Q: What does r2SCAN+rVV10 give for YNbPd2Se5 [P1]?
A: The atomic volume is 22.7 Å^3/atom.

Task: estimate the r2SCAN result for Fe2Ba2O5 [No. 63].
Answer: atomic volume 18.6 Å^3/atom